DFT results

| compound | symmetry | experiment | method | result |
|---|---|---|---|---|
| Cl₂F₁₂Pb₇ | P6̄ | - | DFT (r2SCAN) | average electronic contribution to the dielectric constant 3.69 |
| AgLi₂Sb | F4̄3m | - | DFT (r2SCAN) | average electronic contribution to the dielectric constant 15.43 |
| Ba₂CaMg₂O₁₆Si₄Sr₃ | P3m1 | - | DFT (r2SCAN) | average electronic contribution to the dielectric constant 3.15 |
| BaCaSb₂Zn | Cmc2₁ | - | r2SCAN+rVV10 and r2SCAN | average electronic contribution to the dielectric constant 11.10 |
| AgAsBa | P6̄m2 | - | r2SCAN+rVV10 and r2SCAN | average electronic contribution to the dielectric constant 12.65 |
| CdGa₄SSb₄ | R3m | - | r2SCAN+rVV10 and r2SCAN | average electronic contribution to the dielectric constant 12.70 |
| As₄GeSnZn₂ | I4̄ | - | DFT (r2SCAN) | average electronic contribution to the dielectric constant 13.77 |
| Wadsley–Roth Nb₉O₂₅V | - | - | DFT (r2SCAN) | average electronic contribution to the dielectric constant 5.30 |
| CdAs₂ (cadmium diarsenide) | I4₁22 | electronic permittivity 10 (high-frequency reflectivity) | r2SCAN+rVV10 and r2SCAN | average electronic contribution to the dielectric constant 12.46 |
| GeH₂O₄Sr | I4̄2d | - | DFT (r2SCAN) | average electronic contribution to the dielectric constant 2.93 |
| high-temperature cubic potassium chlorate(VII) | - | - | DFT (r2SCAN) | average electronic contribution to the dielectric constant 2.04 |
| O₅PbTi₂ | Pmmn | - | DFT (r2SCAN) | average electronic contribution to the dielectric constant 4.80; mean static relative permittivity εs 27.7; average polar optical phonon (POP) energy 50 meV; ⟨ħω_ph⟩ 44 meV |
| Ge(TeO3)2 | P21/c | - | DFT (r2SCAN) | average electronic contribution to the dielectric constant 3.70; mean static relative permittivity εs 8.2; average polar optical phonon (POP) energy 62 meV; ⟨ħω_ph⟩ 48 meV |
| SrCa3Sn2 | Pmc21 | - | DFT (r2SCAN) | average electronic contribution to the dielectric constant 13.58 |
| Cu₂GeMgTe₄ | I4̄2m | - | r2SCAN+rVV10 and r2SCAN | average electronic contribution to the dielectric constant 12.38 |
| Mo₂SSe₃ | P3m1 | - | DFT (r2SCAN) | average electronic contribution to the dielectric constant 12.70; mean static relative permittivity εs 13.0; average polar optical phonon (POP) energy 36 meV; ⟨ħω_ph⟩ 28 meV |